First-principles data

1. zinc-blende GaAs (F-43m), Ga on As's site next to N on As's site, charge -1, spin 1/2, about C1 symmetry, nucleus: As with 4 Ga at 2.46 to 2.51 Å, 3.88 Å from the atom with the most spin: PBEsol on HSE06 geometries ⁷⁵As nuclear quadrupole coupling constant 27.6 MHz, Voronoi spin population of the atom 0.055 electrons